First-principles data

Crystal & Symmetry & experimental value & Theory & Formation energy [eV/atom] \\
\hline
tetragonal I6LaTh & I4/m & - & r²SCAN+rVV10 & -1.43 \\
tetragonal AgIn5Se8 & P-42m & - & PBE & -0.50 \\
tetragonal Ni3Pt & I4/mmm & - & PBE & -0.07 \\
hexagonal FeNi3 & P6_3/mmc & - & PBE & -0.08 \\
NaFeS2 & Pbca & - & r²SCAN & -0.91 \\
monoclinic GeO7Ta2 & C2 & - & PBE & -2.43 \\
AuScO2 & R-3m & - & PBEsol & -2.26 \\
hexagonal BaH3NaPt & P6_3/mmc & - & HSE06 & -0.53 \\
monoclinic Na2ZnSiO4 (sodium zinc orthosilicate) & Pc & - & r²SCAN & -2.35 \\
orthorhombic AlB2Co2 & Cmmm & - & PBE & -0.34 \\
cubic ReRuTa2 & Fm-3m & - & r²SCAN & -0.44 \\
TiCoB4 & Cmmm & - & PBE & -0.54 \\
LaRh & P63/mmc & LaRh (Cmcm): formation enthalpy -113 kJ/mol, or -0.584 eV/atom (298 K, high temperature calorimetry) & r²SCAN & -0.54 \\
trigonal Cl6NiV & P-31m & - & r²SCAN+U & -1.11 \\
tetragonal BaBiSm & I4/mmm & - & r²SCAN & -0.90 \\
cubic AsMnPt & F-43m & - & r²SCAN & -0.50 \\
tetragonal B5CuS4 & I-4 & - & PBE & -0.11 \\
cubic BiCaK & F-43m & - & r²SCAN+rVV10 & -0.73 \\
orthorhombic CuFMnP2Sr2 & Pmmn & - & r²SCAN & -1.62 \\
rhombohedral Bi2F8Sr & R-3m & - & PBE0 & -2.85 \\
tetragonal CoFe6Rh & I4/mmm & - & r²SCAN & -0.13 \\
hexagonal B4GdW & P6/mmm & - & r²SCAN & -0.45 \\
tetragonal BaGa2Te4 & P4/nbm & - & r²SCAN+rVV10 & -0.93 \\
tetragonal BeFe4SiV2 & P4/mmm & - & PBE & -0.44 \\
triclinic Br7Mn3 & P-1 & - & r²SCAN+U+rVV10 & -1.06 \\
monoclinic ClCr & P2/c & - & r²SCAN+U & -0.70 \\
orthorhombic LaO6Ra2Re & Ima2 & - & HSE06 & -2.44 \\
monoclinic Se2VZr & P2_1/m & - & r²SCAN & -1.22 \\
monoclinic Cs2S2O7 (cesium pyrosulfate) & C2 & - & r²SCAN & -1.80 \\
cubic Li9NSe3 & Pm-3m & - & r²SCAN & -1.12 \\
tetragonal RbPbCl3 (rubidium lead trichloride) & P4/mbm & - & r²SCAN+rVV10 & -1.77 \\
orthorhombic Li2O4TiZn & C222_1 & - & r²SCAN & -2.52 \\